At the DFT-r2SCAN level, an O atom (bonded to 2 In and 1 Ga; 2.49 Å from the defect) at interstitial H (charge -1; as H on metal; nearest metals Ga at 1.6 Å, In at 2.1 Å, In at 2.7 Å, Zn at 3.3 Å and In at 3.4 Å) in glassy InGaZnO4 (remark: not checked against measurements; a learned potential made the glass; usually not the lowest form at this charge; without the cell's charged background, about 0.2 eV higher per unit of positive charge; with the core hole its sign may differ) shows an initial-state ΔBE(O 1s) vs. the O mean in the defect-free film of -0.18 eV and an initial-state chemical shift of the O 1s XPS binding energy from the same atom's defect-free value of -0.16 eV.